With r2SCAN meta-GGA, we obtain for an O atom (bonded to 1 In and 2 Zn; 3.69 Å from the defect) at an O vacancy (charge +2; the missing O was bonded to 3 In; nearest metals In at 2.3 Å, In at 2.7 Å, In at 2.8 Å, Zn at 2.9 Å and Zn at 3.0 Å) in amorphous In-Zn oxide (In:Zn = 2:1) (remark: such values missed their lab check; a learned potential made the glass; includes a lasting rearrangement of the glass) a C_Q (e²qQ/h) of ¹⁷O of -2.35 MHz and an EFG tensor asymmetry of 0.37.
With transition-state theory on RPBE//r²SCAN+rVV10, we obtain for the etch step *AlF + *N + HF(g) + H2O(g) → *AlF-F + *N-H + H2O(g), where F is shared with Al (HF splitting its H-F bond over AlF and N, with H2O as the proton's relay) on AlN(10-10), with one F on each top Al and one H on each top N (0.93 nm² cell) (remark: not checked against measurements) a log10 k (k in s⁻¹, reaction from the adsorbed state, 25 °C) of -38.7, a log10 k (k in s⁻¹, reaction from the adsorbed state, 250 °C) of -17.6 and a log10 k (k in s⁻¹, reaction from the adsorbed state, 600 °C) of -6.4.
Calculations on the Fe-As pair (Fe_Ga–As_N) in wurtzite GaN (P63mc, hexagonal) (charge +2, spin 5/2, about Cs symmetry, nucleus: Ga with 4 N at 1.95 to 1.96 Å, 5.81 Å from the atom with the most spin) with r²SCAN on HSE06 geometries (remark: a state with opposed spins is lower; not HSE06's ground state; not a gapped ground state in this method) yield a ⁶⁹Ga quadrupolar coupling constant C_Q of 3.59 MHz and a Voronoi spin population of the atom of 0.000 electrons.
Calculations on B on Si's site next to interstitial F in 4H-SiC (P63mc) (4H polytype, charge -1, spin 1/2, on the quasi-cubic site of Si, about C1 symmetry, nucleus: Si with 4 C at 1.83 to 1.89 Å, 4.29 Å from the atom with the most spin) with PBEsol on HSE06 geometries (remark: this charge is never the stable one; the isotropic part lacks core polarization) yield an isotropic hyperfine constant a(²⁹Si) of -30.5 MHz and an axial component b of the ²⁹Si hyperfine tensor (A∥ = a + 2b) of -3.31 MHz.
With optB86b-vdW, we obtain for an antiparallel bilayer of GaSe-type AlS on GaS in AbbA BaaB stacking (stacking written from the bottom layer up, anion sites capitalized, lattice mismatch fully accommodated by strain) (remark: not checked against measurements) a spacing of the atomic planes bounding the van der Waals gap of 3.174 angstrom, a potential step ΔV (upper minus lower vacuum) of 17.3 mV, a rigid-layer shear mode frequency of 17.9 cm^-1 and a LB mode frequency (rigid-layer approximation) of 36.7 cm^-1.
With HSE06 + one-dimensional multiphonon theory, we obtain for the vacancy-vacancy pair (V_O–V_O) in ordered Hf0.5Zr0.5O2 (Pc, monoclinic) (O sites coordinated by 2 Hf + 1 Zr (mean bond 2.11 Å) and by 2 Hf + 2 Zr (mean bond 2.19 Å), magnetic moment 1 μB for q = +3 and 0 μB for q = +2, q = +3 in its metastable geometry) (remark: one charge is never the lowest (negative U); the pair isn't bound at some charges; from an extrapolated curve; other routes probably dominate; such values missed their lab check badly, and real capture can be far faster) a σ_n (direct multiphonon, 300 K, q = +3) of 3.5e-17 cm², a σ_n (direct multiphonon, 150 K, q = +3) of 1.5e-17 cm², a σ_n (direct multiphonon, 450 K, q = +3) of 9.8e-17 cm², an electron capture coefficient C_n at 300 K by direct multiphonon capture, initial charge state +3 of 3e-10 cm³/s and a local Arrhenius activation energy of the electron-capture cross-section σ_n at about 300 K, trap charge +3 before capture of 0.06 eV.
With r²SCAN+rVV10, we obtain for the removal of one surface atom as LaF3(g) on rearranged fluorinated h-La2O3(0001) (with F) plus 6.7 nm⁻² of adsorbed HF (lateral cell area of 1.20 nm²) (remark: not checked against measurements; a rebuilt layer, which a real surface needn't reach; an upper bound) an E_rem, lowest value among the sites found, any ligands sourced from the surface of 5.59 eV.
Calculations on InP (F-43m) (under a constant hydrostatic pressure of 4 GPa, in tension along [100], other stresses relaxed, stress and strain counted from the hydrostatic state) with r2SCAN meta-GGA (remark: past the first instability in r2SCAN) yield an In-P bond length (most elongated bond of this type) under a tensile strain of 25% of 2.634 angstrom.
With rev-vdW-DF2//r²SCAN+rVV10, we obtain for ZrCl4 on amorphous Si3N4 (4.3 F and 4.3 NH per nm²) (adsorbed as the whole molecule, 0.86 per square nanometre) (remark: not checked against measurements; one small patch, and a learned potential made the glass; the surface is metastable, as it has a lower form) an adsorption energy, negative when adsorption is favourable of -0.80 eV.
Calculations on Zr diffusing by the vacancy mechanism in MoSi2 (I4/mmm, tetragonal) (substitutional on the Mo site, paired with V_Mo) with r2SCAN meta-GGA (remark: not checked against measurements; an upper bound; activation energies built on it missed their lab check) yield a migration energy in the (001) plane of 6.12 eV and a maximum saddle-point energy of the dopant-moving jumps, with the lowest dopant–vacancy pair as zero of 3.79 eV.
Calculations on a Ga atom (bonded to 4 O; 3.85 Å from the defect) at an O vacancy with two H 2.2 and 4.7 Å away (charge +2; as one H on metal and a hydroxyl; the missing O was bonded to 2 In, 1 Ga and 1 Zn; the metals nearest to the vacant site are Zn at 2.0 Å, Ga at 2.1 Å, In at 2.5 Å, In at 2.9 Å and Ga at 3.2 Å) in amorphous multicomponent oxide with In, Ga and Zn cations in a mole ratio of 1:2:1 with r2SCAN meta-GGA (remark: such values missed their lab check; a learned potential made the glass; the sign means little, as η is near 1) yield a nuclear quadrupole coupling constant C_Q of ⁷¹Ga of 17.6 MHz and an EFG tensor asymmetry of 0.90.
With r2SCAN meta-GGA, we obtain for an In atom (bonded to 6 O; 3.27 Å from the defect) at interstitial H (charge -1; as a hydroxyl; nearest metals In at 2.7 Å, In at 2.8 Å, Zn at 2.9 Å, In at 3.2 Å and In at 3.3 Å) in amorphous multicomponent oxide with In, Ga and Zn cations in a mole ratio of 10:1:1 (remark: not checked against measurements; a learned potential made the glass; it may ionize in a larger cell; metals trap two of the electrons, and in HSE06 such forms are almost never as stable as charge +1; without the cell's charged background, about 0.2 eV higher per unit of positive charge; with the core hole its sign may differ) an In 1s XPS binding energy shift (initial-state approximation) referenced to the mean of all In sites in the defect-free film of -0.30 eV and an In 1s binding energy shift in the initial-state approximation, relative to the same atom without the defect of -0.18 eV.
Calculations on the recoil ejection of Mg from the surface of hydroxylated MgO(111), with 13.1 bridging OH per nm² (kick along the outward normal to the Mg atom, which has 6 Mg-O bonds to the surface and lies 2.02 Å below the highest atom, 0.91 nm² cell at 0 K) with HSE06 on r²SCAN geometries (remark: not checked against measurements) yield an energy to remove a neutral Mg atom to infinity without relaxation of 12.64 eV.
With harmonic transition-state theory on r²SCAN+rVV10//rev-vdW-DF2, we obtain for TaF5* → TaF4* + F* on the Al-terminated Al3Ta(110) surface with 5.0 C2H5/nm² preadsorbed (simulation cell of 1.4 nm² in the surface plane) (remark: the same calculation in rev-vdW-DF2 missed its lab check on clean surfaces' barriers; the layer rearranges into a higher form than its reference, and a lower one may exist; may be too fast, as any rise to the separated fragments isn't counted) a log10 k_fwd (s⁻¹) at 200 °C of 10.4, a log10 k_fwd (s⁻¹) at 300 °C of 10.8, a log10 k_fwd (s⁻¹) at 400 °C of 11.0 and a log10 γ (reaction probability per gas-phase collision with the surface, no blocking by the layer, 300 °C) of 0.0.
Calculations on a freestanding 0.59-nm-diameter nanowire oriented along the [100] direction of Nb3Al (Pm-3n, cubic) (8 atoms per unit cell, composition Al2Nb6) with PBEsol on rescaled r²SCAN geometries (remark: functionals differ widely on its moments) yield an electronic density of states at the Fermi energy, N(E_F) of 1.40 states/(eV atom).
With rev-vdW-DF2, we obtain for AlH3(N(CH3)3) adsorbed on Al/Rh-terminated RhAl(110) precovered with 15.8 Al per nm² (1.01 nm² cell) (remark: this method missed its lab check on clean surfaces; the surface itself rearranges; an adsorbed state may be short-lived; it may split as it lands) a change in adsorption energy relative to the clean surface (positive = weaker binding) of 1.88 eV.
With PBE0-D3(BJ) on r²SCAN+rVV10 geometries, we obtain for the reaction Si-C + CH3OH → Si-OCH3 + H-C of one molecule with one Si-C bond in Si32C16O48H32 model of organosilicate glass (SiCOH) in which one bridge in four is CH2 (one representative site, d(Si–C) = 1.86 Å, attacked Si bound to 2 O + 2 C, leaving C to 2 H + 2 Si, ∠Si–C–X = 108°, 110°, 118°) (remark: barely checked against measurements; the glass is a bond-switching model; probably about 0.2 eV too low, to judge by coupled cluster on molecules) a ΔE‡ (relative to the separated gas molecule and glass) of 1.87 eV and an activation energy E_a from the lowest-energy pre-reaction state at the bond of 2.50 eV.
With optB88-vdW//rev-vdW-DF2, we obtain for cyclo[CH(SiI3)CHCHCHCH](ads) → C5H5(ads) + SiI3(ads) over Co/Si-terminated CoSi2 (110) (remark: not checked against measurements) a reaction energy with each species adsorbed separately of -1.03 eV.
With HSE06 hybrid DFT, we obtain for Ag on Zn's site next to S on O's site in wurtzite ZnO (P63mc) (in its lowest form at each charge) (remark: not checked against measurements) a defect relaxation volume in charge state +3 at E_F = E_VBM of 29.4 Å3, a relaxation volume (charge state +3, electron reservoir at the CBM) of 37.2 Å3, a sensitivity of the defect formation energy to biaxial tensile strain in the (001) plane, charge state +3, electron chemical potential at the VBM of -368 meV/%, a rate of change of the formation energy with uniaxial-stress tensile strain along [100], q = +3, Fermi energy at the valence band edge, lowest value over orientations of -131 meV/% and a strain coefficient of the formation energy (tension positive) for uniaxial loading along [100] with free lateral relaxation, most positive over orientations, charge +3, Fermi level at E_V of -73 meV/%.
Calculations on the recoil ejection of AlCl from the surface of Cl/Al(111) at a coverage of 7.3 atoms/nm² (kick along the outward normal to the group fragment of 1 Al and 1 Cl as a whole with ligands that it shared with its neighbours, which has 8 Al-Al and 1 Cl-Al bonds to the surface and whose Al lies 5.72 Å below the highest atom, 0.83 nm² cell at 0 K, one trajectory after a recoil of 3.503 eV) with r²SCAN molecular dynamics yield a greatest force pulling the fragment of 1 Al and 1 Cl back of 1.27 eV/Å, a rise of the fragment of 1 Al and 1 Cl at the greatest force of 0.52 Å, an angle of its flight from the normal (as the fragment of 1 Al and 1 Cl comes clear) of 36 degrees, a kinetic energy of its lateral motion (as the fragment of 1 Al and 1 Cl comes clear) of 0.09 eV, a kinetic energy of its rotation and vibration (as the fragment of 1 Al and 1 Cl comes clear) of 0.18 eV and a kinetic energy of the slab (as the fragment of 1 Al and 1 Cl comes clear) of 0.35 eV.
Calculations on the reaction of TiF3-NHTi(OH)3 (a model cluster for the oxidized titanium nitride surface) with H2O2 in water that breaks the Ti–N bond without O–O cleavage (3 additional explicit water molecules, 1 M etchant, pathway in which the metal first binds the incoming group) with ωB97M-V/SMD//B3LYP-D4 (remark: this method missed its lab check; includes the metal's uptake of water; the metal may hold too few waters; forms with a further bridge, which can be much lower, were left out) yield a Gibbs energy ΔG at 25 °C of the third intermediate referenced to the separated reactants (uncleaved bond, new ligand other than water at the metal centre) of -104.7 kJ/mol, a G(TS4) − G(separated reactants) for Ti-N cleavage at 25 °C of -88.2 kJ/mol and a ΔG(separated reactants → product complex) at 25 °C of -173.3 kJ/mol.
With r²SCAN on HSE06 geometries, we obtain for the Si-F pair (Si_Hf–F_O) in baddeleyite-type HfO2 (charge 0, spin 1/2, on the O site with 3 Hf at a mean 2.08 Å, about C1 symmetry, nucleus: O with 1 Si at 1.68 Å and 2 Hf at 2.10 to 2.18 Å, 1.68 Å from the atom with the most spin) a nuclear quadrupole coupling constant of ¹⁷O of -2.97 MHz and a Voronoi spin population of the atom of 0.047 electrons.
Calculations on an O atom (bonded to 2 In and 1 Ga; 3.99 Å from the defect) at interstitial H (charge +1; as a hydroxyl; nearest metals Ga at 2.3 Å, Ga at 2.7 Å, In at 2.7 Å, Ga at 2.8 Å and Ga at 2.9 Å) in indium gallium oxide (amorphous, 1 In per 2 Ga) with LAK on r²SCAN geometries (remark: such values missed their lab check; a learned potential made the glass; includes a lasting rearrangement of the glass) yield a C_Q (e²qQ/h) of ¹⁷O of 4.29 MHz.
Calculations on substitutional Pt on the Ti site (Pt_Ti) in rutile (TiO2) (charge +1, spin 1/2, about C1 symmetry, nucleus: Ti with 6 O at 1.82 to 2.12 Å, 2.12 Å from the atom with the most spin) with HSE06 hybrid DFT (remark: not checked against measurements) yield a nuclear quadrupole coupling constant C_Q of ⁴⁷Ti of -22.9 MHz and an asymmetry parameter of the electric-field-gradient (EFG) tensor of 0.39.
With RPBE//rev-vdW-DF2, we obtain for Zr(CH3)2_ad → Zr(CH3)_ad + CH3_ad on ZrSi2(021) (Si-term., c < a < b) (remark: the barrier may be too low, as DFT didn't follow the whole path) an activation energy from the adsorbed reactant of 0.18 eV.
Calculations on an O atom (neighbours Ga at 1.86 Å (which has 4 O), Zn at 1.96 Å (5 O), In at 2.22 Å (6 O), In at 2.30 Å (5 O); 1.55 Å from the defect) at an O vacancy (charge +2; the missing O was bonded to 3 In and 1 Zn; nearest metals In at 1.8 Å, Zn at 2.2 Å, In at 2.4 Å, In at 2.6 Å and Zn at 3.3 Å) in a-InGaZnO4 cooled at a rate of 270 × 10¹² K/s (1 eV broadening, energies calibrated against the measured ZnO peak) with LAK with a full core hole on r²SCAN geometries (remark: not checked against measurements; a learned potential made the glass; includes a lasting rearrangement of the glass) yield an O K-edge σ_abs at peak 1 of 2 of 1.21 Mb and a peak absorption cross section at the oxygen K edge (2nd peak out of 2) of 0.48 Mb.
With rev-vdW-DF2, we obtain for Rh(acac)(CO)2 adsorbed on Rh(211) precovered with 1.7 acac per nm² (1.78 nm² cell, acac: acetylacetonate) (remark: this method missed its lab check on clean surfaces) a surface binding energy of the adsorbate, E_b (negative if bound) of -3.15 eV.
Calculations on the reaction SiH3(g) + H* → SiH4(g) (abstraction by a radical) at a surface Si atom that is rebonded to a step on Si(001)-(2×1)-H surface with SB steps (rebonded) (4.73 nm² slab cell) with rev-vdW-DF2//r²SCAN+rVV10 (remark: not checked against measurements; the surface has already gained unpaired spins) yield an E_ads before reaction (negative = bound) of -0.71 eV.
With RPBE at r²SCAN's lattice, we obtain for the H-Na pair (H_i–Na_Sn) in α-SnO (charge 0, C1 symmetry, local vibrational mode: the 2nd highest of 3, a bend or wag of H across its bond to O) a mode frequency (harmonic) of 885 cm^-1.
Calculations on Ta-site Bi at an edge dislocation with b ∥ ⟨100⟩ in Ta (Im-3m, cubic) (b = ⟨100⟩, line direction ⟨011⟩, slip plane (011), defect spacing of 9.3 Å along the line) with RPBE on PBEsol geometries (remark: the same calculation in r2SCAN missed its lab check) yield a segregation energy to the dislocation, sign chosen so that positive means attraction of 0.81 eV.
Calculations on the gas-phase protonolysis TS for Nb(CH3)3Cl2 + CH3OH → Nb(CH3O)(CH3)3Cl + HCl (on the S = 0 spin surface) with ωB97X-D3(BJ) yield a forming H–Cl bond length of 1.50 angstrom and a Mayer bond order (MBO) of the H–Cl bond being formed of 0.60.
Calculations on Co substituting for Si at the (011) twin boundary in MnP-type NiSi (3.01 solute atoms per nm²) with LDA + Landauer transport (remark: the same calculation in r2SCAN missed its lab check on pure metals' clean boundaries; the solute hardly binds there; the solute's site lies off the boundary plane; what a magnetic solute adds depends strongly on the functional; may not be converged) yield a specific resistance, ↑ spin channel only of 5.57 fΩ m² and an AR_↓ of 4.67 fΩ m².